DFT results

At the r2SCAN+rVV10 shifted to the HSE06 gap level, Cs2AgBr7 [I4/mmm, tetragonal] shows a refractive index at 589 nm of 1.59.